Simulation summary

## TbNi2B2C (I4/mmm)
DFT (LDA) results
density of electronic states g(E) within roughly 0.2 eV on either side of the Fermi level: 1.845 states/eV per atom
spin polarization ratio near the Fermi energy: -78.58 %
maximum atom-resolved spin moment: 5.820 Bohr magnetons

## spinel LiTi2O4, (001) in-plane biaxial strain of +1.5%, no out-of-plane cell relaxation
DFT-PBEsol results
density of electronic states g(E) within roughly 0.4 eV on either side of the Fermi level: 0.341 states/eV per atom
E(ε) − E(0): 3.972 meV/atom
mean in-plane stress (negative in compression): 4.435 GPa